Computed values

Formula; Symmetry; System; Method; Remark; Result
CH3C(CH2)OH/Mo(110); -; -; detailed balance with unit sticking on RPBE//rev-vdW-DF2; the same calculation in rev-vdW-DF2 missed its lab check on binding energies; "log10 of the desorption rate constant in s⁻¹ (200 °C) 10.7; log10 of the desorption rate constant in s⁻¹ (300 °C) 12.0; log10 of the desorption rate constant in s⁻¹ (400 °C) 12.9"
amorphous In-Ga-Zn-O (In:Ga:Zn = 3:2:1); -; In atom (bonded to 6 O at 2.11 to 2.39 Å), defect-free quenched configuration #1; DFT (r2SCAN); "such values missed their lab check, which had only other elements; a learned potential made the glass"; "quadrupole coupling C_Q of ¹¹⁵In 166 MHz; field-gradient asymmetry η 0.46"
AlRu; Pm-3m, no. 221; Al lattice sites left vacant at random, defect-to-lattice-site ratio 2.8:100, corresponding to 6% of the aluminum positions; DFT (PBEsol); run without spin, though such a defect may be magnetic; density of states at the Fermi level 0.84 states/(eV atom)
diamond cubic Si; Fd-3m; interstitial Ca, net spin 1 μB at charge +1 and 2 μB at charge 0; hybrid DFT (HSE06); "the spin is unsure; depends on the cell's size; such barriers missed their lab check, and real ones can be far lower"; Marcus capture barrier (electron capture at charge +1) 0.01 eV
gaseous WO(NH2); -; name: amidooxotungsten; B2GP-PLYP-D3(BJ)//ωB97X-D3(BJ); not checked against measurements; "vertical ionization energy 8.13 eV; vertical electron affinity 1.16 eV"
protolytic cleavage of a ligand from RhCl(CO)2 by CH3CH(CH3)OH yielding Rh(CH3CH(CH3)O)(CO)2 and HCl in the gas phase; -; -; PBE0-D3(BJ)//ωB97X-D3(BJ); the same calculation in ωB97M-V missed its lab check on transition metals' reaction enthalpies; reaction enthalpy at 298 K 48.5 kJ/mol
gas-phase ion-pair formation e⁻ + GeMe2(iPr) → GeMe(iPr)⁺ + CH3⁻ + e⁻; -; -; r2SCAN-D4//ωB97X-D3(BJ); not checked against measurements; thermochemical threshold energy at 0 K 9.60 eV
quartz (O2Si); P3221, no. 154; phosphorus replacing oxygen, charge 0, spin 1/2, about C1 symmetry, nucleus: P with 2 Si at 2.16 to 2.17 Å, part of the defect and with the most spin; r2SCAN on HSE06 geometries; -; net spin on the atom (in its Voronoi cell) 0.784 electrons
freestanding Hf0.5Zr0.5O2 membrane with (101) faces and 8 cation layers, derived from the monoclinic P21/c polymorph; -; Hf/Zr/Hf/Zr plane sequence, bare faces; r2SCAN+rVV10; not checked against measurements; "spacing between cation layers 1 and 2 (counted from the surface, mean of both faces) 1.236 Å; spacing between cation layers 2 and 3 (counted from the surface, mean of both faces) 1.970 Å; spacing between cation layers 3 and 4 (counted from the surface, mean of both faces) 1.611 Å; spacing between cation layers 4 and 5 (counted from the surface, mean of both faces) 1.743 Å"
reactant complex of the gas-phase abstraction Ru(PhEt)(chd) + H → Ru(cyclo[CH2CHCHCHCHCH])(PhEt) + H2; -; "doublet; PhEt: ethylbenzene, chd: 1,3-cyclohexadiene"; r2SCAN-D4//ωB97X-D3(BJ); not checked against measurements; enthalpy at 298 K relative to the separated reactants -93.4 kJ/mol
bare Ru(0001); -; "reaction SiH2(NEt2)2 → C8H21N2Si* + H* (by C-H scission; SiH2(NEt2)2 = bis(diethylamino)silane) at a full inhibitor layer of (dimethylamino)trimethylsilane (bound by SiMe3(NMe2) → SiC5H14N* + ½ H2; 1.9 per nm²), 1.57 nm² cell"; rev-vdW-DF2//r2SCAN+rVV10; "not checked against measurements; the inhibitors move aside, over an unknown barrier"; reaction energy (from the separated reactants to the adsorbed products) -0.21 eV
amorphous gallium zinc oxide with an atomic Ga:Zn ratio of 2:1; -; "Ga atom (neighbours O at 1.78, 1.83, 1.88 and 1.90 Å; nearest metal Ga at 2.97 Å; 4.34 Å from the defect) at an O vacancy (charge +1; the missing O was bonded to 3 Ga; nearest metals Ga at 1.8 Å, Ga at 1.8 Å, Ga at 2.6 Å, Ga at 3.5 Å and Ga at 3.5 Å)"; LAK on r2SCAN geometries; "not checked against measurements; a learned potential made the glass; the isotropic part lacks core polarization; this form is never the stable one in HSE06"; "isotropic ⁶⁹Ga hyperfine coupling 50.5 MHz; principal ⁶⁹Ga hyperfine value (smallest in size) 47.7 MHz; principal ⁶⁹Ga hyperfine value (middle in size) 48.0 MHz; principal ⁶⁹Ga hyperfine value (largest in size) 55.7 MHz"
porous low-k organosilicate glass (SiCOH) with two methyl groups per three Si atoms (simulated as Si27C18O45H54); -; reaction Si-O + H2O → Si-OH + H-O of one molecule with one Si-O bond, attack on Si bonded to 3 O and 1 C, cleaving one typical 1.63 Å bond to O that bridges 2 Si at 133°; rev-vdW-DF2 on r2SCAN+rVV10 geometries; "barely checked against measurements; the glass is a bond-switching model; probably about 0.2 eV too low, to judge by coupled cluster on molecules"; "transition-state energy (relative to the free gas and the empty glass) 1.40 eV; activation barrier (from the molecule's lowest state beside the bond) 1.69 eV"
cation-codoped polar orthorhombic ZrO2 containing La (12.5% of cation sites) and Nb (12.5% of cation sites); -; zero external stress, single Zr24La4Nb4O64 SQS cell, concerted ferroelectric switching via tetragonal geometry; r2SCAN+rVV10; the polar phase is strongly distorted; "volume per cation site (at the transition state) 35.34 Å³; computed band gap (at the transition state) 3.6 eV"
B19 WIr; Pmma; (100) top surface, current in that plane and perpendicular to [010], single crystal with fully diffuse surfaces; r2SCAN + a Boltzmann size-effect model; "not checked against measurements; its bulk resistivity comes from a calculation that missed its lab check"; "square-wire resistivity at 295 K (5 nm wide) 30.3 μΩ cm; square-wire resistivity at 295 K (10 nm wide) 20.5 μΩ cm; square-wire resistivity at 295 K (20 nm wide) 15.7 μΩ cm"
entrance-channel complex of the gas-phase Ir(CH2CHCH2)(CO)3 + HCOOH → Ir(HCOO)(CO)3 + CH3CHCH2 protolysis; -; singlet spin state; ωB97X-D3(BJ); -; "entropy at 298 K and 1 bar relative to the separated reactants -151.5 J/(mol K); total Hirshfeld charge on the first reactant's atoms 0.07 e"
BiSbTe3; P2/m; Ta on Bi's site, an ordered alloy; hybrid DFT (HSE06); "a further charge may be stable; this method missed its lab check"; "highest stable charge 2 e; lowest stable charge 0.00 e"
m-HfO2; -; carbon replacing oxygen next to fluorine replacing oxygen, charge +2, spin 1/2, on the O site with 3 Hf at a mean 2.08 Å and the O site with 3 Hf at a mean 2.08 Å, about C1 symmetry, nucleus: Hf with 5 O at 2.09 to 2.16 Å, 1 C at 2.20 Å and 1 F at 2.25 Å, 2.2 Å from the atom with the most spin; DD-PBE0 on HSE06 geometries; -; net spin on the atom (in its Voronoi cell) 0.030 electrons
amorphous indium zinc oxide with an atomic In:Zn ratio of 1:1; -; "In atom (bonded to 5 O and 1 H; to 5 O without the defect; 2.04 Å from the defect) at interstitial H (charge -1; as H on metal; nearest metals In at 1.8 Å, In at 2.0 Å, In at 2.9 Å, In at 2.9 Å and In at 3.0 Å)"; HSE06 on r2SCAN geometries; "such values missed their lab check, which had only other elements; a learned potential made the glass; usually not the lowest form at this charge"; quadrupole coupling C_Q of ¹¹⁵In 176 MHz
InGaZnO4 (amorphous, low density, 4.75 g/cm³); -; "O atom (bonded to 2 In and 1 Ga; 3.20 Å from the defect) at an O vacancy (charge 0; the missing O was bonded to 3 In; nearest metals In at 1.8 Å, In at 1.9 Å, In at 2.3 Å, Ga at 3.2 Å and Zn at 3.6 Å)"; DFT (r2SCAN); "such values missed their lab check; a learned potential made the glass"; "quadrupole coupling C_Q of ¹⁷O 4.43 MHz; field-gradient asymmetry η 0.81"
free-standing (112)-oriented anatase TiO2 film (I41/amd, 6 cation layers thick); -; 2 H2O adsorbed on each surface per 29 Å² cell; r2SCAN+rVV10; not checked against measurements; "mean cation Bader charge in cation layer 1 (counted from the surface, mean of both faces) 2.31 e; mean cation Bader charge in cation layer 2 (counted from the surface, mean of both faces) 2.36 e; mean cation Bader charge in cation layer 3 (counted from the surface, mean of both faces) 2.36 e"
pristine Si-terminated (100) surface of MnP-type IrSi; -; as-cut spacing of 1.00 Å from the top layer to the (Ir) layer below, primitive surface cell; DFT (r2SCAN); not checked against measurements; fraction of electrons reflected into another band 0.17
isolated Na⁰–Se⁰ atom pair; -; for the lowest-energy unrestricted determinant found; scalar-relativistic r2SCAN; -; "net number of unpaired spins (0.2 Å apart) 3; net number of unpaired spins (0.25 Å apart) 1; net number of unpaired spins (0.3 Å apart) 1; net number of unpaired spins (0.35 Å apart) 1; net number of unpaired spins (0.4 Å apart) 1; net number of unpaired spins (0.45 Å apart) 1"
F replacing O in the TiN(001) / a-HfO2 / TiN(001) stack; -; in the a-HfO2 dielectric, 4.5 Å from the terminating plane of the electrode at interface 1, first shell of 3 Hf, density per area 8.6×10¹³ cm⁻²; LAK; "one site in one model; includes a wider rearrangement of the stack; not checked against measurements"; formation energy at the electrode's Fermi level (against F2 molecules and O2 molecules) -0.62 eV